O vacancy with added 2 Cl near the interface of SiO2 on Si(001) (model 2), at a depth of 0.8 Å in the Si from interface 1; HSE06 hybrid DFT (remark: one site in one model); net spin moment (charge state -1): 1 μB; largest Hirshfeld spin of one atom, on Si (charge state -1): 0.33 μB
short-circuited W(110)/Pca2_1-ZrO$_2$(001)/W(110) heterostructure, 8 cation planes thick, bcc W strained to fit the film, abrupt single-domain model, polarization counted from cubic fluorite, with 1/2 O added and 1/2 H added for each outermost cation at its top interface, polarized toward the top interface; PBEsol on r2SCAN+rVV10 geometries (remark: not checked against measurements); out-of-plane electric field in the film (negative if it opposes the polarization): -1.0 MV/cm
amorphous SiBCN network in which 8% of the atoms are hydrogen (simulation cell Si$_{28}$B$_{24}$N$_{54}$C$_8$H$_{10}$), reaction Si-C + CH3OH → Si-OCH3 + H-C of one molecule with one Si-C bond, one bond chosen for a low TS, 1.93 Å long, coordination 3 N + 1 C at the attacked Si and 2 B + 2 Si at the leaving C, angles to the bond at that C 95°, 112°, 129°; rev-vdW-DF2 on r2SCAN+rVV10 geometries (remark: barely checked against measurements; the glass is a bond-switching model; this glass's gap and easiest reactions may be those of defects; probably about 0.2 eV too low, to judge by coupled cluster on molecules); transition-state energy (relative to the free gas and the empty glass): 1.16 eV; activation barrier (from the molecule's lowest state beside the bond): 1.32 eV
reaction Ru(cymene)(tmm)* → Ru(cyclo[C(CH(CH3)2)CHCHC(CH2)CHCH])(tmm)* + H* on Ru(0001) precovered with 5.0 O per nm², 1.59 nm² cell, cymene: p-cymene, tmm: trimethylenemethane; harmonic transition-state theory on optB88-vdW//rev-vdW-DF2 (remark: the same calculation in rev-vdW-DF2 missed its lab check on clean surfaces' barriers; any barrier to entering the layer is left out; may be too fast, as any rise to the separated fragments isn't counted); log10 of the reaction probability per collision from the gas (300 °C, if the layer doesn't block it): 0.0